Calculated properties

Q: What does LAK on r²SCAN geometries give for a Zn atom (bonded to 4 O; 3.55 Å from the defect) at interstitial H (charge -1; as a hydroxyl; nearest metals Zn at 2.5 Å, In at 2.7 Å, Zn at 2.7 Å, Zn at 2.8 Å and In at 3.1 Å) in amorphous indium gallium zinc oxide with an atomic ratio of In:Ga:Zn = 2:1:3 (remark: such values missed their lab check; a learned potential made the glass; metals trap two of the electrons, and in HSE06 such forms are almost never as stable as charge +1; includes a lasting rearrangement of the glass)?
A: The C_Q (e²qQ/h) of ⁶⁷Zn is 13.7 MHz.

Q: What does LC-ωPBE-D3(BJ)/SMD//B3LYP-D4 give for the aqueous cleavage of the Sn-O bond of Sn(OH)3-OSn(OH)3 (a cluster model of SnO2) by HF2⁻ (4 further explicit waters, etchant at 1 mol/L, a path on which the metal first binds the new group) (remark: this method missed its lab check; the metal has fewer neighbors than in many solids, so may react far more easily than its film; the metal may hold too few waters; ωB97M-V's barriers on metals are below measured ones; forms with a further bridge, which can be much lower, were left out)?
A: The Gibbs free energy barrier at 25 °C (largest rise from the reactants or any preceding minimum) is 54.2 kJ mol⁻¹ and the log10 of the reaction rate per bond in 1/s from the Eyring equation at 25 °C with 1 M etchant is 3.3.

Q: What does DD-PBE0 on HSE06 geometries give for the (Cl_O + Ga_Zr) complex in monoclinic zirconium oxide (charge -1, spin 1/2, on the O site with 3 Zr at a mean 2.09 Å, about C1 symmetry, nucleus: O with 4 Zr at 2.12 to 2.30 Å, 2.12 Å from the atom with the most spin) (remark: this charge is never the stable one)?
A: The ¹⁷O hyperfine coupling (Axx + Ayy + Azz)/3 is 1.19 MHz, the ¹⁷O anisotropic hfi parameter (A∥ − a)/2 is -6.51 MHz and the N↑ − N↓ in the atom's Voronoi cell is 0.073 electrons.

Task: estimate the harmonic transition-state theory on rev-vdW-DF2 result for the reaction Ir(MeCp)(cod)* + O* → Ir(cyclo[CH2CH2CHCHCH2CHCHCH])(MeCp)* + OH* on Ir(100) (cod: 1,5-cyclooctadiene) (remark: this method missed its lab check on barriers; an adsorbate's ring lies on the surface, and has nearly left its metal; close to its periodic image, so may depend on the cell's size).
Answer: 300 °C reverse rate constant per site at unit coverages, log10(k/s⁻¹) -23.8

Task: estimate the ωB97M-V//ωB97X-D3(BJ) result for the gas-phase dissociation Hf(NMe2)3(OAc)⁻ → Hf(NMe2)2(OAc)⁻ + NMe2 (remark: not checked against measurements; the ion is at best metastable).
Answer: ΔE_diss(0 K) 3.66 eV

Task: estimate the r²SCAN ΔSCF on r²SCAN+rVV10 geometries result for a Cl atom (in ClF; bonded to F, and to La of the surface) of reacted ClF3 (split into ClF (on La) and 2 × F (on La)) on La2O3(0001) (hexagonal phase, clean surface) (at a coverage of 0.83/nm²) (remark: not checked against measurements; other products may be lower).
Answer: initial-state contribution to the Cl 2p3/2 core-level shift relative to Cl bonded to 3 F in gas-phase ClF3 -4.43 eV

Task: estimate the r²SCAN with HSE06 band edges result for Pb on Al's site in YAl3N4 in Cm (an ordered alloy, on the 2a site with 4 N neighbours at a mean 1.96 Å, with the pure elements as reservoirs) (remark: not checked against measurements).
Answer: formation energy for EF in the middle of the band gap 4.66 eV and q minimizing the formation energy E_f(q) at EF = Eg/2 above the VBM 1 e

Task: estimate the HISS + transition-state theory with a kT/h prefactor result for trivalent Ge center back-bonded to two Ge atoms and one O atom near the Ge(001)/HfO2 interface (0.4 Å into the Ge from interface 2, the lower (001) face of Ge against HfO2, total charge 0, reaction: Ge-H → H in one of that atom's back bonds) (remark: one path at one site in one model; not checked against measurements).
Answer: log10(kf/s⁻¹) with zero-point energy correction at 125 °C -7.9, log10(kf/s⁻¹) with zero-point energy correction at 400 °C 0.8, decadic logarithm of the ZPVE-corrected rate constant of the reverse reaction in s⁻¹ at 125 °C 5.0 and decadic logarithm of the ZPVE-corrected rate constant of the reverse reaction in s⁻¹ at 400 °C 8.5

Task: estimate the PBEsol ΔSCF on r²SCAN+rVV10 geometries result for a Cl atom (bonded to N of the surface) of reacted ClF3 (split into Cl (on N) and 3 × F (on Si)) on clean β-Si3N4(0001) surface (at a coverage of 0.67/nm²) (remark: its lab check passed, but had no case like this; the surface is metastable, as it has a lower form; other products may be lower; less sure, as electrons probably drifted into a level that the hole pulls down).
Answer: Cl 2p3/2 core-level binding energy (CLBE, from the surface's pre-adsorption vacuum level, aligned to one measured peak) 206.22 eV

Q: What does PBEsol on rescaled r²SCAN geometries give for a free-standing 0.48 nm diameter [110] nanowire of Ta2Si in I4/mcm (10 atoms per repeat, as Ta6Si4)?
A: The max. site magnetic moment is 0.19 μB, the lowest signed atom-resolved magnetic moment (positive along the largest moment) is -0.10 μB and the net total of the atom-resolved magnetic moments (10-atom cell) is 0.12 μB.

Q: What does r²SCAN with a full core hole give for an O atom (neighbours Ga at 1.80 Å (which has 4 O), In at 2.17 Å (5 O), In at 2.29 Å (5 O)) in amorphous InGaZnO4 of low density (4.75 g/cm³) (defect-free, quenched sample 6, 1 eV broadening, energy scale calibrated to ZnO's measured peak) (remark: not checked against measurements; a learned potential made the glass)?
A: The oxygen K-edge photoabsorption cross section at peak 1 of 3 is 1.03 Mb, the oxygen K-edge photoabsorption cross section at peak 2 of 3 is 0.80 Mb and the O K-edge NEXAFS cross section at the 3rd of 3 maxima is 0.39 Mb.

Q: What does PBEsol give for a single Al adatom at an W-substituted B-type step of Al(111), with every second edge atom replaced by W (remark: the same calculation in r2SCAN+rVV10 missed its lab check on metal adatoms; the added element's arrangement is assumed)?
A: The E_ads at the step foot (vs. free atom, negative = bound) is -4.128 eV.

Task: estimate the binary-encounter-Bethe (BEB) theory on G0W0 levels//ωB97X-D3(BJ) result for gaseous NbH5 (name: niobium pentahydride) (remark: not checked against measurements).
Answer: 100 eV total electron ionisation (EI) cross-section 7.48 Å², 200 eV total electron ionisation (EI) cross-section 5.70 Å², 500 eV total electron ionisation (EI) cross-section 3.25 Å² and 1000 eV total electron ionisation (EI) cross-section 1.95 Å²

Q: What does spin-polarized r²SCAN+rVV10 on geometries relaxed without spin give for a shorted FeCAP made of (001)-oriented Pca21 Hf0.5Zr0.5O2 and (100)-oriented, oxygen-terminated RuO2 electrodes (10 cation planes thick, ordered alloy, rutile RuO2 strained to fit the film, abrupt single-domain model, polarization counted from cubic fluorite) (remark: the same calculation in HSE06 missed its lab check; sensitive to spin)?
A: The EC − EF at the interface that the polarisation points away from is 3.59 eV, the EC − EF at the interface that the polarisation points towards is 1.85 eV, the φBp at the interface where P points from the electrode into the film is 0.99 eV and the depth of the valence-band maximum below the electrode Fermi level (P toward the interface) is 2.74 eV.

Task: estimate the optB88-vdW//rev-vdW-DF2 result for CH3CH2O coadsorbed with acac on Ru(0001) (acac preadsorbed at 2.5 nm⁻²) (1.59 nm² cell, acac: acetylacetonate) (remark: the same calculation in rev-vdW-DF2 missed its lab check on clean surfaces; an adsorbed state may be short-lived; the clean surface's cell may differ in width).
Answer: ΔE_ads relative to the clean surface (positive = weaker adsorption) 0.19 eV

Task: estimate the transition-state theory with Eckart tunneling on PBE0-D3(BJ)//ωB97X-D3(BJ) result for the gas-phase protolysis NbH3Cp2 + HCOOH → NbH3(HCOO)Cp + CpH (remark: the same calculation in ωB97M-V missed its lab check on rates; part of the path wasn't followed, so the barrier may be higher).
Answer: log10(k∞/cm³ molecule⁻¹ s⁻¹) at 100 °C -35.1, log10(k∞/cm³ molecule⁻¹ s⁻¹) at 200 °C -30.6, log10(k∞/cm³ molecule⁻¹ s⁻¹) at 300 °C -27.7 and log10(k∞/cm³ molecule⁻¹ s⁻¹) at 400 °C -25.6

Q: What does B3LYP-D4/C-PCM give for the first transition state in the aqueous cleavage of the Ga-O bond of Ga(OH)2(H2O)-OIn(OH)2(H2O) (a cluster model of an oxide of In, Ga, Zn or Sn, such as IGZO or ITO) by HF with H3O⁺ (3 further explicit waters, etchant at 1 mol/L, its parts already together, a path on which the metal first binds the new group; at this point: Ga-F forms)?
A: The imaginary frequency magnitude is 96 cm-1 and the entering group–reaction centre–leaving group angle is 81 deg.

Task: estimate the transition-state theory with Eckart tunneling on PW6B95-D3(BJ)//ωB97X-D3(BJ) (ωB97X-V for some structures) result for the vapor-phase ligand metathesis of W(CH3)F5 with Al(CH3)3 giving W(CH3)2F4 and Al(CH3)2F (remark: not checked against measurements; in ωB97M-V at 300 °C it's limited by collisions, so only an upper bound; overstated, as the saddle lies below the reactants).
Answer: log10(k∞/cm³ molecule⁻¹ s⁻¹) at 100 °C -9.5, log10(k∞/cm³ molecule⁻¹ s⁻¹) at 200 °C -9.5, log10(k∞/cm³ molecule⁻¹ s⁻¹) at 300 °C -9.4 and log10(k∞/cm³ molecule⁻¹ s⁻¹) at 400 °C -9.5

Task: estimate the r2SCAN result for FeAl in Pm-3m (in tension along [110], other stresses relaxed) (remark: a lower, probably false magnetic state was set aside; run without spin, though a magnetic state lies lower at the highest stress).
Answer: volumetric strain at a tensile strain of 1% 0.5 %, volumetric strain at a tensile strain of 2.5% 1.4 % and volumetric strain at a tensile strain of 5% 2.9 %

Task: estimate the PW6B95-D3(BJ)//ωB97X-D3(BJ) result for the gas-phase ligand exchange Ni(acac)2 + SiCl4 → Ni(acac)Cl + SiCl3OC(CH3)(CHC(CH3)(O)) (acac: acetylacetonate) (remark: not checked against measurements; a ground state's spin is unsure).
Answer: reaction enthalpy ΔHr (298 K) 44.2 kJ mol⁻¹

Task: estimate the r²SCAN ΔSCF on r²SCAN+rVV10 geometries result for a Cl atom (bonded to Si and Co of the surface) of reacted PCl3 (split into P (on Co and Si), 2 × Cl (on Si) and Cl (on Co and Si)) on bare CoSi2(111), ending in a Si-Co-Si trilayer (coverage 0.91 per nm²) (remark: its lab check passed, but had no case like this; other products may be lower).
Answer: Cl 2p3/2 binding energy (referenced to the Fermi level, calibrated to one measured line) 199.14 eV

Task: estimate the r2SCAN result for the I_i defect in hexagonal TaN (tantalum mononitride) in P-62m (most stable site, I takes a site of N and pushes that atom out, I next to 5 Ta and 5 N, host Ta/N displaced off the lattice sites).
Answer: ħω_min of the three I normal modes (frozen host) 24 meV, I LVM energy (middle of 3 modes, fixed host) 29 meV and energy of the highest of the three local vibrational modes of I in a frozen host lattice 36 meV

Q: What does LDA give for a BP–MoSSe bilayer in AbA Ba stacking, with BP on the S face of MoSSe (Se-Mo-S from the bottom) (stacking order: bottom → top, anions: uppercase, in-plane lattices: strained to match) (remark: not checked against measurements)?
A: The van der Waals gap (distance between facing atomic planes) is 3.336 angstrom, the potential step ΔV (upper minus lower vacuum) is -572.7 mV, the rigid-layer shear mode frequency is 13.5 cm-1 and the rigid-layer breathing mode frequency is 52.3 cm-1.

Q: What does PBEsol on rescaled r²SCAN geometries give for an unsupported (001) film with a thickness of 1.82 nm, made of orthorhombic HfSi2 (hafnium disilicide) in Cmcm (at 300 K, for charge transport in the [1-10] direction in a slab of 10 atomic planes) (remark: not checked against measurements)?
A: The ballistic conductance per width G/W at -0.2 eV relative to the Fermi level is 5.99 G₀/nm, the ballistic conductance per width G/W at -0.1 eV relative to the Fermi level is 5.55 G₀/nm, the ballistic conductance per width G/W at +0.1 eV relative to the Fermi level is 2.76 G₀/nm and the ballistic conductance per width G/W at +0.2 eV relative to the Fermi level is 1.82 G₀/nm.